First-principles data

[HSE06 hybrid DFT] BaHgAsH (R3m): magnetization M = 0.00 μ_B/atom
[r2SCAN meta-GGA] LiLuPt2 (Fm-3m): magnetization M = 0.00 μ_B/atom